B2 Hf1 Rh2 (Cc); DFT-r2SCAN; net magnetic moment 0.0 μB/atom
Al1 Co2 Lu2 Si3 (Cm); DFT (LDA); net magnetic moment 0.0 μB/atom
Cl2 I1 O3 Y3 (C2/m); r2SCAN+rVV10; net magnetic moment 0.0 μB/atom
Ca1 Ir1 Mn1 O6 (P312); r2SCAN+U; net magnetic moment 0.0 μB/atom
Ga5 Rh9 (C2/m); DFT-PBE; net magnetic moment 0.0 μB/atom
dipotassium molybdate (C2/m); DFT-r2SCAN; net magnetic moment 0.0 μB/atom
Al1 Hf1 Ni1 (Pnma); DFT-r2SCAN; net magnetic moment 0.0 μB/atom
B2 Ni3 P1 Ta3 (P$\bar{6}$2m); DFT-r2SCAN; net magnetic moment 0.0 μB/atom
H3 I3 O1 P2 (P1); r2SCAN+D4; net magnetic moment 0.0 μB/atom
Cu2 Eu1 K1 Te4 (P4mm); DFT-r2SCAN; net magnetic moment 0.9 μB/atom
zinc sulphide (Pm$\bar{3}$n); r2SCANh; net magnetic moment 0.0 μB/atom
tetragonal LaOF (P4/nmm); DFT-HSE06; net magnetic moment 0.0 μB/atom
Cl3 H1 O3 S2 (P$\bar{1}$); r2SCAN+D4; net magnetic moment 0.0 μB/atom
KOsCl6 (C2/m); r2SCAN+rVV10; net magnetic moment 0.0 μB/atom
Cr1 Mo3 N4 (Pm); DFT-r2SCAN; net magnetic moment 0.0 μB/atom
Co1 Fe3 Li2 O6 (C2); r2SCAN+U; net magnetic moment 0.6 μB/atom